Simulation summary

Within LDA, the (110) facet of NaSi2N3 (space group Cmc2_1, No. 36) (thickness t = 14.3 Å) (remark: doubtful: it includes the strain energy of another functional's geometry) is found to have a surface energy of 1.7 J/m^2. The (001) facet of NiAl5 (space group P2/m, No. 10) (thickness t = 19.7 Å) was studied in PET-OMat-S (machine-learned potential) (remark: doubtful: the cells may differ in a second way, such as a distortion that only some of them made, so their differences needn't come from the stated change), where its surface energy equals 0.7 J/m^2. Within r2SCAN, the (110) facet of rock salt ScS (space group Fm-3m, No. 225) (thickness t = 10.9 Å) (remark: doubtful: it includes the strain energy of another functional's geometry) is found to have a surface energy of 1.0 J/m^2. The (110) facet of CsCl-type RbBr (thickness t = 11.5 Å) was studied in PBE (remark: doubtful: it includes the strain energy of another functional's geometry), where its surface energy equals 0.1 J/m^2.